Computed values

Calculations on one N2 molecule in vitreous TiSi2O6 (at one cell's bottleneck, in a ring of 1 Ti, 7 Si and 8 O atoms, centred 1.7 Å from the nearest atom of the undisturbed glass, closest contact N to O 2.64 Å) with r2SCAN+rVV10 (remark: a learned potential made the glass) yield a length of the hop over the barrier of 6.3 Å, a largest net move of an atom of the glass in the hop over the barrier of 0.7 Å, a barrier of that single hop from its shallower side (at coarser settings) of 1.08 eV and a barrier of that single hop from its deeper side (at coarser settings) of 1.27 eV.
With r2SCAN+rVV10, we obtain for one NO molecule in amorphous SiO2 structure of typical density obtained via bond-switching moves (at one cell's bottleneck, in a ring of 9 Si and 9 O atoms, centred 2.1 Å from the nearest atom of the undisturbed glass, closest contact N to O 2.42 Å) (remark: the glass is a bond-switching model; the search can miss sites where the gas takes an electron or reacts) a length of the hop over the barrier of 6.2 Å, a largest net move of an atom of the glass in the hop over the barrier of 0.0 Å, a barrier of that single hop from its shallower side (at coarser settings) of 0.97 eV and a barrier of that single hop from its deeper side (at coarser settings) of 0.99 eV.